Computed values

We ran PBEsol on Mn diffusion along the Σ9 (114)[1-10] STGB in fcc Cu (remark: the same calculation in r2SCAN missed its lab check) and found that its segregation energy from its most stable site in bulk Cu (negative if bound) is -0.19 eV.